formula; space group; theory; C44 [GPa]; polycrystalline Poisson's ratio ν (Hill average); longitudinal sound speed in the polycrystalline material [km s⁻¹]; transverse elastic wave velocity in the polycrystal [km s⁻¹]; Debye temperature Θ_D from the average sound velocity [K]
LaTlSSe; R3m; MACE-MPA-0 (machine-learned potential); 16.02; 0.283; 3.177; 1.748; 183.8